First-principles data

r2SCAN run on SiS, neutral S-on-Si antisite in a sheet, 48-atom cell (remark: doubtful) finished: E_vac − EF = 5.8 eV